Sn₂LaKO₆ (space group #123), (001)-plane biaxial strain: +1.5% by PBE -> strain energy per atom 4.959 meV/atom, average in-plane stress (tensile positive) 3.976 GPa
Tl₂O, isolated sheet, biaxial in-plane strain ε = -1.5% by PBE -> strain energy per atom 2.177 meV/atom, avg. in-plane σ2D (tension > 0) -0.644 N/m
Ta₂O₅ (space group #25), (100)-plane biaxial strain: +1% by PET-OMAD-S+D3(BJ) (machine-learned potential) -> strain energy per atom 3.966 meV/atom, average in-plane stress (tensile positive) 5.086 GPa
Zn₃MgS₄ (space group #6), uniaxial strain ε = +2.4% along [010] by PBEsol -> strain energy per atom 2.662 meV/atom, uniaxial stress (+ tensile, − compressive) 1.847 GPa